According to HSE06 with spin–orbit coupling, n-type carriers in Cd$_2$GeAs$_4$ in Pnma, no. 62 has a maximum PF/τ at 300 K of 11 ×10¹⁰ W/(m K² s), a maximum PF/τ at 600 K of 26 ×10¹⁰ W/(m K² s) and a maximum PF/τ at 900 K of 38 ×10¹⁰ W/(m K² s).

According to r2SCAN with spin–orbit coupling, n-type carriers in melilite-type Y$_2$Be$_2$GeO$_7$ has a maximum PF/τ at 300 K of 3.0 ×10¹⁰ W/(m K² s), a maximum PF/τ at 600 K of 7.8 ×10¹⁰ W/(m K² s) and a maximum PF/τ at 900 K of 13 ×10¹⁰ W/(m K² s).

At the r²SCAN level, Ti$_2$CN in P4/mmm, no. 123 (at 300 K) shows a cubic anharmonicity of the forces at classical thermal amplitudes as a percentage of the harmonic term of 10, a percent of heat-carrying phonon scattering due to four-phonon processes of 2 and a percentage of lattice thermal conductivity from wave-like tunnelling of 0.00.

According to r2SCAN+U, MgCoCr4O8 in F-43m (at 600 K) has a lattice thermal conductivity κ$_L$ of 20 W/m·K, a κ$_{lat}$ without phonon-isotope scattering of 21 W/m·K, a lattice thermal conductivity at a grain size of 100 nm of 10 W/m·K, a lattice thermal diffusivity α$_L$ of 5.6 mm²/s, a constant-volume heat capacity of 3.64 MJ/(m³ K) and a specific-heat-weighted anharmonic phonon linewidth in percent of frequency of 1.1.

According to r²SCAN, Ca$_3$Al$_2$As$_4$ in Pnnm, no. 58 (at 300 K) has a cutoff frequency for 50% of the phonon heat transport in 100 nm grains of 82 cm^-1 and a cutoff frequency for 90% of the phonon heat transport in 100 nm grains of 179 cm^-1.

At the r²SCAN level, NaCrSeS in R3m, no. 160 (at 600 K) shows a median speed of the phonons responsible for heat conduction along the easiest heat-flow direction of 2.1 km/s and a median lifetime of heat-carrying phonons along the direction of highest thermal conductivity of 3.3 ps.

At the r²SCAN level, ZnSeO$_3$ (zinc selenite) in P2$_1$/c, no. 14 (at 600 K) shows a median speed of the phonons responsible for heat conduction along the easiest heat-flow direction of 1.8 km/s and a median lifetime of heat-carrying phonons along the direction of highest thermal conductivity of 3.9 ps.

According to r²SCAN, SrGa$_2$O$_4$ (strontium gallate) in P2$_1$/c, no. 14 has a Fröhlich polaron constant α of conduction electrons of 2.28, a polaron binding energy for electrons of 117 meV, a polaron effective mass m*$_p$ (electron) of 0.59 mₑ and a ⟨ħω_LO⟩ of 50 meV.